First-principles data

Formula, Space group, Case, Functional, Surface formation energy [J/m²]
NaNi2IO6, "R-3, no. 148", (0001) facet, r²SCAN+U, 0.38